Computed values

polar Pca2_1 Hf$_{0.5}$Zr$_{0.5}$O$_2$(001) slab between the Ti faces of two TiN(111) electrodes shorted together, 8 cation planes thick, ordered alloy, rock-salt TiN strained to fit the film, abrupt single-domain model, polarization counted from cubic fluorite, with Sc in place of all the outermost cations and 1/2 O removed for each outermost cation at its top interface, polarized toward the top interface
functional: RPBE on r2SCAN+rVV10 geometries
remark: not checked against measurements; electrons in the film probably pin an interface's barrier; the film became distorted at an interface; the reference film became distorted at an interface
change in electron barrier height at the top interface relative to the stoichiometric interface: 0.01 eV

(001)-oriented polar orthorhombic ZrO$_2$ (space group Pca2_1) between short-circuited (110)-oriented tungsten electrodes, 8 cation planes thick, bcc W strained to fit the film, abrupt single-domain model, polarization counted from cubic fluorite, with 1/2 O added and 1/2 H added for each outermost cation at its top interface, polarized away from the top interface
functional: LDA on r2SCAN+rVV10 geometries
remark: not checked against measurements
change in electron barrier height at the top interface relative to the stoichiometric interface: -0.14 eV